Computed values

r²SCAN predicts that Ba1 O9 Sr2 Tl4 (No. 155) (remark: doubtful) has a directional harmonic mean hole mass ⟨1/mh*⟩⁻¹ of 1.432 mₑ. r²SCAN predicts that Ba4 Mg1 Te5 (No. 139) has a directional harmonic mean hole mass ⟨1/mh*⟩⁻¹ of 0.563 mₑ. r²SCAN predicts that S1 Se3 Te3 Y4 (No. 5) has a directional harmonic mean hole mass ⟨1/mh*⟩⁻¹ of 0.643 mₑ and a frequency of the highest optical mode at Γ in the computed cell of 266.6 1/cm. MGGAC predicts that As1 Ca4 Cs1 P2 (No. 123) has a directional harmonic mean hole mass ⟨1/mh*⟩⁻¹ of 0.668 mₑ. TASK gives Be1 Pb3 S1 Te3 (No. 160) a directional harmonic mean hole mass ⟨1/mh*⟩⁻¹ of 0.411 mₑ. rVV10 gives Pt2 S6 Sn1 (No. 12) a directional harmonic mean hole mass ⟨1/mh*⟩⁻¹ of 0.730 mₑ. r²SCAN gives Al4 B1 Sb5 (No. 8) a directional harmonic mean hole mass ⟨1/mh*⟩⁻¹ of 0.176 mₑ. r²SCAN-L gives SrGeP2 (I-42d) a directional harmonic mean hole mass ⟨1/mh*⟩⁻¹ of 0.373 mₑ.